PBE+D3(BJ) run on ordered W0.5Mo0.5TeSe (Pm, #6) (remark: doubtful) finished: mean electron mass = 0.46 electron masses
DFT (PBEsol) run on ZrTiN (Pmn21, #31), (100) face, 4.7 Å thin film finished: work function = 3.43 eV
DFT (PBEsol) run on ordered In0.5Ga0.5Sb (Cm, #8), (010) face, 5.7 Å thin film finished: work function = 4.36 eV
DFT (PBE) run on SrGa2Al2 (Imm2, #44), (010) face, 8.9 Å thin film (remark: doubtful: it includes the strain energy of another functional's geometry) finished: surface energy = 0.75 J/m²
EAM (force field) run on Ni2Cu (I4/mmm, #139) finished: volume = 11.3 Å³ per atom
optB88-vdW run on ordered LiCl0.75Br0.25 (C2/m, #12), neutral Li vacancy (next to 1 Br and 5 Cl), +3% biaxial strain in the (001) plane (cubic {311}), 32-atom supercell (remark: doubtful: the moment doesn't fit the electron count, so bands are partly filled on this k-mesh) finished: calculated widest gap near the Fermi level = 5.685 eV, calculated gap between filled and empty levels = 0.000 eV
r2SCAN meta-GGA run on BaSrAlNbO6 (I4/mmm, #139) finished: density = 5.874 g/cm³, mean distance to the nearest neighbour = 2.112 Å, lattice constant a = 5.620 Å, lattice constant c = 15.78 Å, mean distance from Sr to its 12 nearest neighbours = 2.808 Å, mean distance from Ba to its 12 nearest neighbours = 2.812 Å
r2SCAN meta-GGA run on L10-ordered MnGa, (110) face, 5.8 Å thin film finished: net moment = 1.78 μB per atom